DFT results

Task: estimate the vdW-DF3-opt2 result for BaCa2PBi [P4mm].
Answer: cell volume per atom 37 A^3/atom

Q: What does LAK give for Y3TiO [Pm-3m]?
A: The net spin moment is 0.7 μ_B/atom.